DFT-r2SCAN predicts that a Sb dopant on a Hf site in ordered Hf₀.₅Zr₀.₅O₂ (#7) (spin-polarized, total moment 0 μB at charge state +1 and 1 μB at charge state 0) (remark: one charge is never the lowest (negative U); such energies were too low in their lab check) has an E_em for electron capture at q = +1 (vertical, if radiative) of 0.39 eV and a vertical optical ionization energy, electron to the conduction band, initial charge state 0 of 3.02 eV.
transition-state theory on r2SCAN+rVV10 predicts that one Cl2 molecule in OH-containing amorphous SiO₂ (OH/Si molar ratio 1/6, cell composition Si₃₆O₇₅H₆) (remark: not checked against measurements; the glass is a bond-switching model; uncertain by an order of magnitude or more; a real film may be far more permeable; in some cells a lower path may be missing, or counted from a lower form of the glass) has a base-10 logarithm of the dilute-gas permeability P in mol/(m s Pa) at 200 °C, median across 5 cells of -28.7 and a base-10 logarithm of the dilute-gas permeability P in mol/(m s Pa) at 400 °C, median across 5 cells of -24.7.
TASK predicts that interstitial-type O defect near the boundary of non-crystalline Al₂O₃ on non-crystalline InGaZn₄O₇ (0.1 Å inside a-Al₂O₃ from interface 1, coordinated by 2 O (q = +2) or by 2 Al and 3 Zn (q = -2)) (remark: one site in one model; shallow levels aren't counted; includes a wider rearrangement of the stack; the defect moves or rebonds away from this site) has a q(E_F = E_VBM), a-InGaZn₄O₇ of -1 e and a thermodynamically stable charge state for E_F at the a-InGaZn₄O₇ CBM of -2 e.
DFT-r2SCAN gives a B dopant on a Si site adjacent to a vacant Si site in zinc-blende Si₀.₅Ge₀.₅ (ordered-alloy cell, N↑ − N↓ equivalent to 1 μB with defect charge 0 and 2 μB with defect charge -1) (remark: the spin is unsure; such energies were too low in their lab check) an E_em for electron capture at q = 0 (vertical, if radiative) of 0.48 eV, a vertical optical ionization energy, electron to the conduction band, initial charge state -1 of 0.57 eV, a vertical transition energy for radiative hole capture, initial charge state -1 of 0.20 eV and a vertical optical transition energy for hole ionization at q = 0 of 0.30 eV.
DFT-HSE06 predicts that interstitial-type O defect near the boundary of non-crystalline HfO₂ on non-crystalline Al₂O₃ (0.9 Å into the amorphous HfO2 from interface 1, bonded to 1 Hf + 1 O at charge +2, bonded to 2 Al + 1 Hf at charge -2) (remark: one site in one model; includes a wider rearrangement of the stack; not converged with the cell's size; its depth differs with its charge; this method missed its lab check) has a (0/-2) charge transition level above the a-HfO₂ VBM of 1.65 eV, a conduction band minimum of amorphous HfO₂ minus the (0/-2) charge transition level of 3.91 eV, a (0/-2) charge transition level above the a-Al₂O₃ VBM of 1.80 eV and a conduction band minimum of amorphous Al₂O₃ minus the (0/-2) charge transition level of 3.63 eV.
DFT-HSE06 predicts that a N dopant on an O site adjacent to a Zr dopant on a Si site in alpha-quartz SiO₂ (charge +2, spin 1/2, about C1 symmetry, nucleus: Si with 4 O at 1.58 to 1.74 Å, 2.74 Å from the atom with the most spin) has an atomic spin population (Voronoi partitioning) of 0.003 electrons, a s contribution to the site's PAW-sphere spin magnetisation of -0.001 electrons, a local p-channel spin population (PAW-sphere projection) of -0.001 electrons and a d-orbital spin population in the atom's PAW sphere of 0.002 electrons.
DFT-r2SCAN predicts that an O atom (neighbours Ga at 1.81 Å (which has 3 O), Zn at 1.95 Å (4 O), In at 2.08 Å (6 O); 3.07 Å from the defect) at an O vacancy holding one H (charge 0; as H on metal; the missing O was bonded to 2 Ga and 1 Zn; nearest metals Ga at 1.7 Å, Ga at 1.8 Å, Zn at 2.0 Å, Zn at 3.8 Å and In at 3.8 Å) in a-InGaZnO₄ (remark: a learned potential made the glass; it may ionize in a larger cell; this form is never the stable one in HSE06) has an atomic s spin population ρ_s in the PAW sphere of 0.003 electrons and a l = 1 projected spin population in the atom's PAW augmentation sphere of 0.038 electrons.
rev-vdW-DF2 gives H₂ adsorbed on the Ir(111) surface with 3.1 preadsorbed acetylacetonate ligands per nm² (1.61 nm² cell, acac: acetylacetonate) (remark: the layer has a lower arrangement that the search missed; the search may have missed a lower arrangement of the layer; a rough estimate, and no saddle) an energy required to push the molecule through the adsorbed layer, relative to the gas of 0.18 eV.
PBEsol on HSE06 geometries gives a Pd dopant on a Si site in 4H-SiC (4H polytype, charge -1, spin 3/2, on the hexagonal site of Si, about C3v symmetry, nucleus: C with 4 Si at 1.87 to 1.90 Å, 4.79 Å from the atom with the most spin, mean of 3 alike) a ¹³C isotropic hyperfine parameter a_iso of 3.94 MHz, an anisotropic ¹³C HFC A_aniso (A∥ = A_iso + 2A_aniso) of 0.72 MHz and an atomic spin population (Voronoi partitioning) of 0.020 electrons.
rev-vdW-DF2//r2SCAN+rVV10 gives the etch step (*Ge)(*GeH)2Ge• + Cl2(g) → (*Ge)(*GeH)2GeCl + Cl(g) (the dangling bond taking Cl from Cl2) on Ge(110):H (1 H per top Ge) (supercell cross-section 1.36 nm²) (remark: not checked against measurements; without the halogen atom's spin-orbit coupling) a reactant adsorption energy (negative if bound) of -0.30 eV.
DFT-r2SCAN predicts that a Ca dopant on a Hf site adjacent to a Ta dopant on a Hf site in monoclinic HfO₂ (charge -1, atom: Ca with 7 O at 2.20 to 2.40 Å, part of the defect) has a ground-state Bader charge of Ca of 1.57 e.
HSE06 on r2SCAN geometries gives S-doped BAs (F-43m, 6.25% of As sites substituted, 2.3×10²¹ cm⁻³) (neutral dopants arranged periodically, fixed undoped r2SCAN cell, without spin-orbit interaction) (remark: not checked against measurements) a folding-corrected band slope dE/dk at the Fermi surface relative to the undoped band's of 0.98, a Bloch character of the unfolded band at the Fermi energy of 92 %, a S contribution to the band at the Fermi level of 8.2 % and a projected weight of the undoped band on the atom to be replaced, at the Fermi surface of 3.5 %.
DFT-PBEsol gives the band of the Si-H stretch of SiH bonded to Ge and two Si (one mode per cell) at the reacting site after the step SiHCl3(g) → SiHCl2* + Cl* (at two bonded surface atoms (bare Ge and bare Ge)) on otherwise H-terminated Si(110) (supercell cross-section 1.3 nm²) (remark: not checked against measurements; the product may have lower forms; rough, from few k-points) an absolute IR intensity A per cell (E ∥ surface, both directions summed) of 47 km/mol.
r2SCAN on r2SCAN+rVV10 geometries gives the reaction Te-O + H2O → Te-OH + H-O of one molecule with one Te-O bond in amorphous TeO2 (at one 2.13 Å bond picked for a low transition state, with the attacked Te bonded to 4 O, and the leaving O to 2 Te at an angle of 112° to the bond) (remark: barely checked against measurements; a learned potential made the glass; other bonds change too; probably about 0.2 eV too low, to judge by coupled cluster on molecules; includes the molecule's move from another atom, where it may react more easily; a higher saddle may lie on the way) an activation energy relative to the molecule's lowest-energy state next to the bond of 0.66 eV.
harmonic transition-state theory on RPBE//rev-vdW-DF2 predicts that the reaction SiHCl3* → SiCl3* + H* on Ni/Si-terminated NiSi(111) precovered with 1.3 iPr-amd per nm² (1.54 nm² cell, iPr-amd: N,N'-diisopropylacetamidinate) (remark: the layer rearranges into a higher form than its reference, and a lower one may exist; may be too fast, as any rise to the separated fragments isn't counted; the reactant is unbound in this method, so this means little) has a log10 k_fwd (s⁻¹) at 200 °C of 2.1, a log10 k_fwd (s⁻¹) at 300 °C of 3.8 and a log10 k_fwd (s⁻¹) at 400 °C of 5.0.
DFT-PBEsol predicts that perovskite BaZrO₃ with 2 Sc substituting for Zr and 1 O vacancy per 8 formula units (most stable configuration found, relaxed to zero stress, Amm2 symmetry) (remark: not checked against measurements; its symmetry isn't settled) has a theoretical bandgap energy of 2.9 eV.
DFT-HSE06 gives GaN (wurtzite), Cr content 8.33% of cation sites (stress-free, Ga₄₄Cr₄N₄₈ SQS supercell, one configuration, monodomain) (remark: not checked against measurements) a piezoelectric stress coefficient e33 of 0.84 C m⁻², a piezoelectric stress coefficient e31 of -0.43 C m⁻², a piezoelectric stress coefficient e15 of -0.21 C m⁻² and an effective e31 of a clamped film of -0.69 C m⁻².
DFT-PBEsol gives a perfect crystal of hcp Ru (T = 0 K, pulled ⊥ (101̄5), fixed transverse lattice, no shear, minimal cell (no slip possible), σ > 0 in tension) a σ_n at ε = 13.5% of 43.6 GPa, a σ_n at ε = 15% of 40.9 GPa, a σ_n at ε = 18% of 37.4 GPa and a σ_n at ε = 21% of 34.4 GPa.
PBEsol on r2SCAN geometries gives W migration by the vacancy mechanism in AuAl2 (Fm-3m) (on Al's site, paired with a vacancy of Al) (remark: the same calculation in r2SCAN missed its lab check) an activation energy of diffusion at a fixed vacancy concentration of 1.32 eV.
PBEsol on r2SCAN geometries predicts that the model's only W atom bonded to eight W, two Al and one O in the electrode in a stack of W(110)/amorphous Al₂O₃/W(110) stack (remark: atoms' shifts narrowly missed their lab check; one small model of the interface; the stack has a lower, rebuilt form) has a W 4f binding-energy shift without final-state screening, taking the mean line inside the electrode as zero of 0.21 eV.
ωB97M-V/SMD//B3LYP-D4 gives the aqueous oxidation of the Si-Ge bond in SiH(GeH₃)₂-GeH₃, a cluster model of SiGe, by peracetic acid with HF (1 mol dm⁻³ preassociated etchant, 3 further water molecules treated explicitly, oxidation in one elementary step) (remark: this method missed its lab check) a Gibbs free energy of the reactant complex relative to the separated reactants at 25 °C of 17.9 kJ mol⁻¹, a ΔG‡ (separated-reactant reference), Si-O and Ge-O formation with Si-Ge and O-O rupture and 2 H transfers, 25 °C of 121.5 kJ mol⁻¹ and a relative Gibbs energy of the post-reaction complex (25 °C, separated reactants as zero) of -396.1 kJ mol⁻¹.
RPBE ΔSCF on r2SCAN+rVV10 geometries predicts that a W atom (in C4O4W; bonded to 4 C, and to 4 Cu of the surface) of the adsorbed product of the step W(CO)5* → W(CO)4* + CO* (earlier: W(CO)6 dissociates at its bond to CO) on bare Cu(111) surface (coverage 1.14 × 10¹⁴ cm⁻²) (remark: its lab check passed, but had no case like this; its calibration, in a metal, may not carry over; the product may have lower forms; less sure for a transition metal in a compound) has a BE(W 4f7/2) relative to the Fermi edge with single-line experimental calibration of 30.80 eV.
r2SCAN+rVV10 gives a Ta interstitial in 2H-MoTe₂ (#194) (remark: this charge state isn't settled) a Bader charge of the Ta atom in charge state +1 of 1.15 e.
r2SCAN + T-matrix and Boltzmann transport gives a Zn interstitial in corundum-type Ga₂O₃ (+2 charge state, excluding phonon scattering by free carriers, isotropic average) (remark: this method missed its lab check on dopants that give free carriers; the defect's scattering is probably a little low) a defect concentration giving Δκ_L/κ_L,0 = −10% at 300 K of 4e+19 cm⁻³ and a defect concentration giving Δκ_L/κ_L,0 = −50% at 300 K of 7.2e+20 cm⁻³.